DFT results

Q: What does r²SCAN give for Hf<sub>3</sub>Pd<sub>2</sub>CuZn<sub>3</sub> (space group P-62m)?
A: The ε′(633 nm) is -0.80 and the ε″(633 nm) is 23.